First-principles data

CaLaCuGa (space group F-43m, no. 216), (110) slab, 5.1-Å-thick slab; HSE; density of states within about 0.2 eV of the Fermi energy 0.713 states/eV per atom
V5GaAl2 (space group I4/mmm, no. 139), (100) slab, 7.3-Å-thick slab; BEEF-vdW; density of states within about 0.2 eV of the Fermi energy 0.936 states/eV per atom
NiAgCu5 (space group R3m, no. 160), (11-20) slab, 5.2-Å-thick slab; r2SCAN+rVV10; density of states within about 0.2 eV of the Fermi energy 0.444 states/eV per atom; spin polarisation in the vicinity of the Fermi level -21.57 %; largest single-site spin moment (m_max) 0.749 μ_B
La6In2N (space group Fm-3m), (111) surface, 11.6 Å film; LDA; density of states within about 0.2 eV of the Fermi energy 1.183 states/eV per atom
EuC2 (space group I4/mmm), (100) surface, 5.7 Å film; GGA-PBEsol; density of states within about 0.2 eV of the Fermi energy 1.867 states/eV per atom; spin polarisation in the vicinity of the Fermi level 91.62 %; largest single-site spin moment (m_max) 6.619 μ_B
Ti5NbCo6 (space group Immm), (001) surface, 11.7 Å film; HSE; density of states within about 0.2 eV of the Fermi energy 0.654 states/eV per atom
Pt2Pd3Zn2, (100) film, about 13 Å thick (on the ordered crystal's own axes), with Au for the outermost Pd; r²SCAN; density of states within about 0.2 eV of the Fermi energy 0.480 states/eV per atom
MnAl2Ge (space group Cmcm); PBEsol+SOC; density of states within about 0.2 eV of the Fermi energy 0.468 states/eV per atom; largest single-site spin moment (m_max) 0.427 μ_B; largest absolute orbital contribution to an atom's magnetic moment 0.010 μ_B
Ti2In (space group Cmcm, no. 63); r²SCAN; density of states within about 0.2 eV of the Fermi energy 0.860 states/eV per atom
NbW2MoS8 (space group Pm, no. 6), freestanding sheet, layer count 1; rVV10; density of states within about 0.2 eV of the Fermi energy 0.328 states/eV per atom
PtAu (space group Cmmm, no. 65), (100) slab, 9.7-Å-thick slab; WC (remark: doubtful); density of states within about 0.2 eV of the Fermi energy 0.762 states/eV per atom
YAu2Ga2 (space group P4/nmm), (100) surface, 8.5 Å film; HSE (remark: doubtful: the cells may differ in a second way, such as a distortion that only some of them made, so their differences needn't come from the stated change); density of states within about 0.2 eV of the Fermi energy 0.339 states/eV per atom
TaRuCo2 (space group I4/mmm, no. 139), (100) slab, 7.4-Å-thick slab; LDA; density of states within about 0.2 eV of the Fermi energy 1.222 states/eV per atom
Hf2TiC2 (space group C2/m, no. 12), (010) slab, 9.2-Å-thick slab; HSE; density of states within about 0.2 eV of the Fermi energy 0.228 states/eV per atom
Y3CuAl3Si2 (space group P-62m), (10-10) surface, 17.8 Å film; GGA-PBEsol; density of states within about 0.2 eV of the Fermi energy 0.446 states/eV per atom
LaRhGe2 (space group Cmcm, no. 63); vdW-DF2; density of states within about 0.2 eV of the Fermi energy 0.529 states/eV per atom